Computed values

Cu2Ag2O3 (space group Fddd, #70), N_O defect (next to 4 Cu), 1 out of 12 by DFT-HSE06 (remark: doubtful) → net spin moment of the cell 1 μB, largest spin moment on one atom 0.674 μB
Al5Ga3As4Sb4 (space group R3m, #160), Si_Sb defect (site 4 of 4), 1 out of 12 by DFT-HSE06 (remark: doubtful) → net spin moment of the cell 0.000 μB, largest spin moment on one atom 0.046 μB
2H-AlAgO2, Fe_Al defect, 1 out of 8 by r²SCAN+rVV10 → net spin moment of the cell 5 μB, largest spin moment on one atom 4.033 μB
VCa5O6 (space group C2/m, #12), N_O defect (site 1 of 2), 1 out of 24 by DFT-PBEsol (remark: not the ground state) → net spin moment of the cell 11 μB, largest spin moment on one atom 2.231 μB
Na2SiTeO6 (space group R3), Ta substituting for Te, 1 in 4 by DFT-r2SCAN → net spin moment of the cell 1 μB, largest spin moment on one atom 0.130 μB
CeNiAs (space group P-6m2), Al substituting for As, 1 in 8 by TM → net spin moment of the cell 5.015 μB, largest spin moment on one atom 0.594 μB
SnCu2Cl6, Va_Sn⁰ defect in a sheet, supercell of 36 atoms by r²SCAN+D3(BJ)-ATM → net spin moment of the cell 4 μB, largest spin moment on one atom 0.429 μB
VMnP2O8F2 (space group P-1, #2), Va_O⁰ defect (site 1 of 4), supercell of 28 atoms by DFT-PBEsol → net spin moment of the cell 10 μB, largest spin moment on one atom 3.634 μB
GeS, Va_Ge⁰ defect in a sheet, supercell of 32 atoms by DFT-PBEsol → net spin moment of the cell 2 μB, largest spin moment on one atom 0.223 μB
KMgH9C2O10 (space group P-1, #2), Li_i⁰ defect, supercell of 46 atoms by GAM → net spin moment of the cell 1 μB, largest spin moment on one atom 0.335 μB
Al2Bi2SrO7 (space group R32, #155), Ge_Al defect, 1 out of 8 by DFT-r2SCAN (remark: doubtful) → net spin moment of the cell 0.500 μB, largest spin moment on one atom 0.011 μB
rhombohedral Al4C3, Na_Al defect (1-fold site), 2.78% Na doping by r²SCANh (remark: doubtful) → net spin moment of the cell 1.991 μB
β-Mo2HfO8, Bi_Hf defect, 1 out of 4 by vdW-DF2 → net spin moment of the cell 0.979 μB, largest spin moment on one atom 0.170 μB
NiAl2O4 (space group Imma), neutral Ni-on-Al antisite (6-fold site), 28-atom cell by DFT-r2SCAN → net spin moment of the cell 9 μB, largest spin moment on one atom 1.538 μB
ZrRb2F6 (space group P-3m1, #164), O_F defect, 1 out of 18 by r²SCAN+rVV10 → net spin moment of the cell 1 μB, largest spin moment on one atom 0.867 μB
AlGa3P3Sb (space group Pmm2, #25), Ga_Sb⁰ defect, supercell of 32 atoms by optPBE-vdW (remark: doubtful: the moment doesn't fit the electron count, so bands are partly filled on this k-mesh) → net spin moment of the cell 0.664 μB, largest spin moment on one atom 0.079 μB
Hg2Cd4Se3Te3 (space group P3m1, #156), Ag_Hg defect (next to 1 Se and 3 Te), 1 out of 6 by r²SCAN+rVV10 (remark: doubtful: the moment doesn't fit the electron count, so bands are partly filled on this k-mesh) → net spin moment of the cell 0.556 μB, largest spin moment on one atom 0.073 μB
K2UO4 (space group I4/mmm), V substituting for U, 11.1% V by DFT-r2SCAN → net spin moment of the cell 1 μB, largest spin moment on one atom 0.105 μB
PdSe2O5 (space group C2/c, #15), Cu_Pd defect, 1 out of 4 by rVV10 → net spin moment of the cell 1 μB, largest spin moment on one atom 0.584 μB
beta-cristobalite SiO2 (space group I-42d), Bi substituting for Si, 12.5% Bi by DFT-PBEsol → net spin moment of the cell 1 μB, largest spin moment on one atom 0.156 μB
Hf3Sr2BaO9 (space group P4/mmm, #123), Y_Hf defect (site 1 of 2), 1 out of 6 by DD-RSH-CAM (remark: doubtful) → net spin moment of the cell 0.500 μB, largest spin moment on one atom 0.231 μB
FeCuCl3Br (space group P1, #1), Va_Cl⁰ defect (site 3 of 3), supercell of 24 atoms by DFT-PBEsol (remark: doubtful: the moment doesn't fit the electron count, so bands are partly filled on this k-mesh) → net spin moment of the cell 0.511 μB, largest spin moment on one atom 3.529 μB
orthorhombic TiBaO3, Cd_Ti defect, 8.33% Cd doping by DFT-PBEsol (remark: doubtful: the moment doesn't fit the electron count, so bands are partly filled on this k-mesh) → net spin moment of the cell 1.474 μB, largest spin moment on one atom 0.068 μB
HfGeO4 (space group I41/a), Au substituting for Ge, 1 in 4 by DFT-r2SCAN → net spin moment of the cell 1 μB, largest spin moment on one atom 0.367 μB
AlYGeO5 (space group Pbam, #55), Zn_Al defect, 1 out of 4 by DFT-r2SCAN → net spin moment of the cell 1 μB, largest spin moment on one atom 0.306 μB
CoNi7 (space group P-6m2), neutral C interstitial, 24-atom cell by r²SCAN+rVV10 (remark: doubtful) → net spin moment of the cell 17.97 μB
LuSb2O4Cl (space group P4/mmm), neutral Cl vacancy, 32-atom cell by DFT-HSE06 (remark: doubtful) → net spin moment of the cell 0.000 μB, largest spin moment on one atom 0.000 μB
H2MnOCl2 (space group Pnma, #62), P_O defect, 25% P doping by PBEsol+U (remark: doubtful: the moment doesn't fit the electron count, so bands are partly filled on this k-mesh) → net spin moment of the cell 20.2 μB, largest spin moment on one atom 4.644 μB
α-GeSe (space group Pnma, #62), Fe_Ge defect, 1 out of 16 by DFT-r2SCAN → net spin moment of the cell 4 μB, largest spin moment on one atom 3.373 μB
HfLa2O5 (space group C2/c, #15), Cl_O defect (site 1 of 3), 2.5% Cl doping by DFT-PBEsol → net spin moment of the cell 1 μB, largest spin moment on one atom 0.054 μB
1T-PtS2 (space group P-3m1), V substituting for Pt, 16.7% V by DFT (LDA) (remark: doubtful) → net spin moment of the cell 1.07 μB
Al2Ga2B3As7 (space group I-4m2, #119), S_As defect (site 1 of 4), 7.14% S doping by DFT-PBEsol (remark: doubtful: the moment doesn't fit the electron count, so bands are partly filled on this k-mesh) → net spin moment of the cell 0.528 μB, largest spin moment on one atom 0.148 μB